Computed values

formula & space group & case & method & result \\
\hline
rock-salt TiC & Fm-3m & +2.4% biaxial strain in the (001) plane & DFT-r2SCAN & (ρλ)_c 24.34 10⁻¹⁶ Ω m²; total energy per atom referenced to zero strain 19.80 meV per atom; half-trace of the in-plane stress tensor (compression negative) 12.43 GPa \\
tetragonal NaSnSi & P4/nmm, #129 & - & DFT-r2SCAN & (ρλ)_c 211.8 10⁻¹⁶ Ω m² \\
cubic NaAg$_{2}$ & Fd$\bar{3}$m, #227 & biaxially strained by +0.5% in the (001) plane & DFT-PBEsol & (ρλ)_c 13.75 10⁻¹⁶ Ω m²; total energy per atom referenced to zero strain 0.265 meV per atom; half-trace of the in-plane stress tensor (compression negative) 0.410 GPa \\
trigonal Pt$_{2}$Al$_{3}$ & P$\bar{3}$m1, #164 & - & DFT-r2SCAN & (ρλ)_c 28.37 10⁻¹⁶ Ω m² \\
tetragonal Zr$_{2}$CN & P4/mmm, #123 & superlattice, 1/1 stacking & BLYP & (ρλ)_c 11.22 10⁻¹⁶ Ω m² \\
NbWCN & P3m1 & - & DFT-PBEsol & (ρλ)_c 55.10 10⁻¹⁶ Ω m² \\
L11 PtCu & R-3m & - & DFT-PBEsol & (ρλ)_c 14.63 10⁻¹⁶ Ω m² \\
hcp Zn & P6$_{3}$/mmc, #194 & - & DFT-PBE & (ρλ)_c 7.693 10⁻¹⁶ Ω m² \\
rock-salt ZrC & Fm$\bar{3}$m, #225 & biaxially strained by +1.5% in the (001) plane & DFT-PBEsol & (ρλ)_c 32.64 10⁻¹⁶ Ω m²; total energy per atom referenced to zero strain 9.411 meV per atom; half-trace of the in-plane stress tensor (compression negative) 7.664 GPa \\
C15 SrIr$_{2}$ & - & biaxially strained by -1.5% in the (001) plane & DFT-PBEsol & (ρλ)_c 17.79 10⁻¹⁶ Ω m²; total energy per atom referenced to zero strain 5.292 meV per atom; half-trace of the in-plane stress tensor (compression negative) -3.230 GPa \\
β1-Ni$_{3}$Si & - & ε_[111] = +1.6%, uniaxial & DFT-r2SCAN & (ρλ)_c 23.78 10⁻¹⁶ Ω m²; total energy per atom referenced to zero strain 2.970 meV per atom; uniaxial normal stress (compression negative) 5.649 GPa \\
trigonal TaVMoP$_{3}$ & P3m1, #156 & in the unit cell of TaNbMoP$_{3}$ & DFT-PBEsol & (ρλ)_c 23.94 10⁻¹⁶ Ω m² \\
NbWGe4 & P4/mmm & - & DFT-r2SCAN & (ρλ)_c 43.97 10⁻¹⁶ Ω m² \\
rock-salt HfC & - & ε_[001] = +3%, uniaxial & DFT-PBE & (ρλ)_c 26.73 10⁻¹⁶ Ω m²; total energy per atom referenced to zero strain 14.66 meV per atom; uniaxial normal stress (compression negative) 12.03 GPa \\
tetragonal LaCo$_{2}$B$_{2}$ & I4/mmm, #139 & ε_[001] = +3%, uniaxial & DFT-r2SCAN & (ρλ)_c 12.31 10⁻¹⁶ Ω m²; total energy per atom referenced to zero strain 5.830 meV per atom; uniaxial normal stress (compression negative) 4.695 GPa \\
tetragonal WMoN & I4$_{1}$md, #109 & - & DFT-r2SCAN & (ρλ)_c 10.43 10⁻¹⁶ Ω m² \\
trigonal LaAl$_{2}$Ga$_{2}$ & P$\bar{3}$m1, #164 & - & DFT-PBEsol & (ρλ)_c 14.07 10⁻¹⁶ Ω m² \\
TaWGe4 & P4/mmm & on the lattice of TaWSi4 & DFT-PBEsol & (ρλ)_c 45.44 10⁻¹⁶ Ω m² \\
LiCd2P2 & I4/mmm & - & DFT-r2SCAN & (ρλ)_c 7.341 10⁻¹⁶ Ω m² \\
trigonal AuPd$_{2}$AgSn$_{2}$ & P$\bar{3}$m1, #164 & in the unit cell of AuPd$_{2}$InSn$_{2}$ & DFT-PBEsol & (ρλ)_c 13.63 10⁻¹⁶ Ω m² \\
tetragonal LaRh$_{2}$Si$_{2}$ & I4/mmm, #139 & - & DFT-PBEsol & (ρλ)_c 10.88 10⁻¹⁶ Ω m² \\
AlB2-type TiB2 & P6/mmm & - & RPBE & (ρλ)_c 27.71 10⁻¹⁶ Ω m² \\
TiAl3-type NbGa$_{3}$ & - & biaxially strained by -1.5% in the (001) plane & DFT-r2SCAN & (ρλ)_c 38.19 10⁻¹⁶ Ω m²; total energy per atom referenced to zero strain 7.930 meV per atom; half-trace of the in-plane stress tensor (compression negative) -5.622 GPa \\
hcp Mg & - & - & DFT-PBE & (ρλ)_c 8.833 10⁻¹⁶ Ω m² \\
alpha-WC & - & under uniaxial strain of +2.4% in the [0001] direction, other dimensions fixed & DFT-PBE & (ρλ)_c 24.87 10⁻¹⁶ Ω m²; total energy per atom referenced to zero strain 17.06 meV per atom; uniaxial normal stress (compression negative) 21.32 GPa \\
anti-CdI2-type Ta$_{2}$C & - & biaxially strained by -1.2% in the (0001) plane & DFT-r2SCAN & (ρλ)_c 20.05 10⁻¹⁶ Ω m²; total energy per atom referenced to zero strain 7.552 meV per atom; half-trace of the in-plane stress tensor (compression negative) -7.407 GPa \\